DFT results

formula  system  theory  remark  result
adjacent Hf_W–O_Se complex in free-standing monolayer 2H-WSe₂  -  rev-vdW-DF2  such values missed their lab check  (0/−1) charge transition level above the VBM 0.54 eV; (0/−1) charge transition level below the CBM 1.06 eV; vacuum-referenced (0/-1) charge transition level -4.78 eV; (−1/−2) charge transition level above the VBM 1.47 eV; (−1/−2) charge transition level below the CBM 0.13 eV; vacuum-referenced (-1/-2) charge transition level -3.84 eV
hydroxylated β-Ga₂O₃ substrate, (010) face, OH site density 5.8 nm^-2 (terminal) and 5.8 nm^-2 (bridging)  reaction OH* + H2S → SH* + H2O (surface group's replacement), 1.37 nm² supercell  ωB97M-V//r2SCAN+rVV10  not checked against measurements; the barrier may be largely the molecule's release from another site  activation energy with respect to the adsorbed reactant 0.48 eV; TS energy vs. separated reactants -0.05 eV; Ea,rev (from adsorbed products) 0.61 eV; energetic span δE, max(Ej − Ei) with state j after state i, desorption included 0.48 eV
Ni(CO)4 adsorbed on Al-terminated Ni2Al3(10-11)  -  detailed balance with unit sticking on r2SCAN+rVV10//rev-vdW-DF2  the same calculation in rev-vdW-DF2 missed its lab check on binding energies  log10 of the desorption rate constant in s⁻¹ at 200 °C -6.9; log10 of the desorption rate constant in s⁻¹ at 300 °C -2.4; log10 of the desorption rate constant in s⁻¹ at 400 °C 0.8
amorphous Ni36Al24O40  melt-quenched, begun with parallel moments  r2SCAN on PBEsol geometries  its elements have begun to separate, so it may depend on the cell's size; one sample has a void; this functional tends to overestimate metals' moments; a learned potential made the glass  mean local moment magnitude 0.28 μ_B; largest local magnetic moment magnitude 1.15 μ_B
bare Ir(111)  ordered monolayer of the alkyne C12H5F17 (R-C≡CH → RCC* + ½ H2, R = 1H,1H,2H,2H-perfluorodecyl), 2.62 molecules per nm², 1 per cell  rev-vdW-DF2  -  count of tail torsion angles in the gauche state 0 per cell; number of adsorbate–surface bonds averaged over the molecules 5 per molecule; mean bond length between adsorbate C and surface Ir 2.15 Å
Si(100)-(2×1), with one NH2 and one H on each dimer, and every NH2 on the same side of the row  Cl atom (bonded to Ta; one of 5 alike) of intact adsorbed TaCl5, coverage 0.85 per nm²  r2SCAN ΔSCF on r2SCAN+rVV10 geometries  not checked against measurements  initial-state contribution to the Cl 2p3/2 XPS shift relative to Cl bonded to Ta in the isolated TaCl₅ molecule, averaged over 5 such atoms -1.24 eV
Co(Me-amd)2 adsorbed on Si-terminated CoSi2(111) precovered with 6.1 I per nm²  1.49 nm² cell, Me-amd: N,N'-dimethylacetamidinate  RPBE//rev-vdW-DF2  the same calculation in rev-vdW-DF2 missed its lab check on clean surfaces; an adsorbed state may be short-lived; the search may have missed a lower arrangement of the layer  adsorption energy ΔE_ads (exothermic negative) 0.16 eV
(110) surface of germanium with every outermost atom terminated by a single hydrogen atom  etch step (*Ge)(*GeH)2Ge(CH3) + HF(g) → (*Ge)(*GeH)GeF(CH3) + *GeH2 (HF breaking the Ge-Ge chain bond), cell area 1.36 nm²  transition-state theory on RPBE//r2SCAN+rVV10  r2SCAN+rVV10 missed its lab check on barriers  log10(r/s⁻¹) for barrier crossing per vacant site from the gas at 1 Torr and 25 °C -34.9; log10(r/s⁻¹) for barrier crossing per vacant site from the gas at 1 Torr and 250 °C -18.6; log10(r/s⁻¹) for barrier crossing per vacant site from the gas at 1 Torr and 600 °C -9.8
solid Ti(C18H15As)2Cl4 (C18H15As has SMILES c1ccc([As](c2ccccc2)c2ccccc2)cc1)  molecular crystal, P1̄ symmetry, 1 formula unit per primitive cell, ordered stand-in for a disordered structure  r2SCAN-D4//rev-vdW-DF2  the same calculation in rev-vdW-DF2 missed its lab check on differences between like compounds; melting and decomposition are ignored; this method overstates metal-organics' vapor pressures, on average over tenfold; a very soft mode may overstate the entropy and pressure  log₁₀(P_sat/Pa) at 25 °C -17.0; log₁₀(P_sat/Pa) at 300 °C 2.2; log₁₀(P_sat/Pa) at 350 °C 3.8; log₁₀(P_sat/Pa) at 400 °C 5.2; temperature giving 1 Torr saturation vapor pressure over the solid 571 K
monolayer WSe₂ capped with amorphous HfO₂  Se atom (bonded to 3 W at 2.50 Å; 3.5 Å from the defect's centre; 1.4 Å into the monolayer WSe2 from the other interface) at a Se vacancy (charge -1; spin moment 1 μB; 1.6 Å into the monolayer WSe2 from the interface) in a stack  HSE06 on HSE06+D3(BJ) geometries  one small model of the interface  q_Se (IAO, ground state) -0.15 e
unsupported (111) nanosheet comprising 6 cationic layers of m-ZrO₂ (P21/c)  bare, doped with 2 N for O and 1 O vacancy per 49 Å² cell, dopants in the outermost cation layer  PBEsol on r2SCAN+rVV10 geometries  not checked against measurements  solution energy with NH₃ consumed and H₂O released 2.394 eV per N; vacuum-level step change ΔΔE_vac (doped minus undoped, dopant side minus opposite side) -0.63 eV
zinc-blende SiGe  Fe_Si, an ordered alloy, charge -2, spin 2, about Td symmetry, nucleus: Ge with 4 Si at 2.39 to 2.40 Å, 6.06 Å from the atom with the most spin, mean of 12 alike  HSE06  the isotropic part lacks core polarization  isotropic hyperfine coupling A_iso of the ⁷³Ge nucleus -0.64 MHz; anisotropic ⁷³Ge hyperfine coupling constant b (A∥ = a + 2b) -0.24 MHz